Calculated properties

The (110) surface of Ni2Mn (Immm, orthorhombic) was studied in r²SCAN, where its specific surface energy equals 1.9 J m-2.
The (011) surface of SrMgB2O5 (P21) was studied in r²SCAN, where its specific surface energy equals 0.9 J m-2.
The (101) surface of AgIn5Hf2B8O24 (P-1, triclinic) was studied in r²SCAN, where its specific surface energy equals 0.9 J m-2.
The (121) surface of LiPd4 (I4/m) was studied in r²SCAN, where its specific surface energy equals 1.4 J m-2.
The (0001) surface of Mo4Ga2C3 (P-6m2) was studied in r²SCAN, where its specific surface energy equals 1.5 J m-2.
Within r²SCAN, the (110) surface of Cu2Ti2GeSi (P4/nmm, tetragonal) is found to have a specific surface energy of 1.7 J m-2.
The (112) surface of AuCu (I41/amd, tetragonal) was studied in r²SCAN, where its specific surface energy equals 1.1 J m-2.
Within r²SCAN, the (101) surface of Ta2WRe4Al (I4/mmm) is found to have a specific surface energy of 3.5 J m-2.
Within r²SCAN, the (0001) surface of BiGeSbO6 (P312) is found to have a specific surface energy of 0.8 J m-2.
The (11-23) surface of Ag16Ba2Li (R3m, rhombohedral) was studied in r²SCAN, where its specific surface energy equals 0.8 J m-2.
Within r²SCAN, the (311) surface of Ni4MgCa (F-43m, cubic) is found to have a specific surface energy of 1.5 J m-2.
Within r²SCAN, the (0001) surface of Ga3Ni2CoGe (R-3m, rhombohedral) is found to have a specific surface energy of 0.7 J m-2.
Within r²SCAN+rVV10, the (01-12) surface of AgCs2 (P-3m1, trigonal) is found to have a specific surface energy of 0.1 J m-2.
Within r²SCAN, the (01-11) surface of Be4Si3BC3N (P3m1, trigonal) (remark: may be polar) is found to have a specific surface energy of 2.2 J m-2.
Within r²SCAN, the (10-2) surface of ScCu2YS4 (Pm, monoclinic) (remark: may be polar) is found to have a specific surface energy of 0.6 J m-2.
The (0001) surface of In2Hg4Zr2N (P-3m1, trigonal) was studied in r²SCAN+rVV10, where its specific surface energy equals 0.6 J m-2.
The (110) surface of TiNiRh2 (P4/mmm) was studied in r²SCAN, where its specific surface energy equals 2.5 J m-2.
The (0001) surface of Ti5NaO4 (R3m, rhombohedral) was studied in r²SCAN+rVV10, where its specific surface energy equals 1.2 J m-2.
Within r²SCAN+rVV10, the (102) surface of CuLaSb2 (P4/nmm, tetragonal) is found to have a specific surface energy of 0.9 J m-2.
Within r²SCAN, the (01-12) surface of Ba25Ra7O32 (R-3m, rhombohedral) is found to have a specific surface energy of 0.7 J m-2.
The (001) surface of PdNiMo (Pmmn, orthorhombic) (NM calculation) was studied in r²SCAN, where its specific surface energy equals 2.1 J m-2.
Within r²SCAN, the (001) surface of AuTi2 (I4/mmm, tetragonal) is found to have a specific surface energy of 1.7 J m-2.
Within r²SCAN, the (112) surface of Ta2Cu4La2Ba4O17 (P4/mmm, tetragonal) (remark: perhaps lowered by a distortion) is found to have a specific surface energy of 1.1 J m-2.
Within r²SCAN, the (110) surface of PdSe (palladium(II) selenide) (P42/m, tetragonal) is found to have a specific surface energy of 0.7 J m-2.
Within r²SCAN, the (611) surface of Ac3Se4 (I-43d, cubic) is found to have a specific surface energy of 0.7 J m-2.
Within r²SCAN, the (100) surface of Cs4B5C25 (Amm2, orthorhombic) is found to have a specific surface energy of 0.3 J m-2.
The (310) surface of spinel zinc indate was studied in r²SCAN (remark: may be polar), where its specific surface energy equals 1.3 J m-2.
The (22-1) surface of Hg3SeS2 (Cc) was studied in r²SCAN+rVV10, where its specific surface energy equals 0.4 J m-2.
The (001) surface of AlSr3N3 (C2/m, monoclinic) was studied in r²SCAN+rVV10, where its specific surface energy equals 1.2 J m-2.
The (001) surface of Ga2GeSe4 (P21, monoclinic) was studied in r²SCAN+rVV10, where its specific surface energy equals 0.1 J m-2.
Within r²SCAN, the (221) surface of Sn5O6 (P-1, triclinic) is found to have a specific surface energy of 0.5 J m-2.
The (0001) surface of hexagonal close-packed magnesium was studied in r²SCAN+rVV10, where its specific surface energy equals 0.7 J m-2. Measurements on Mg (P63/mmc) find a mean surface energy of 0.79 J/m².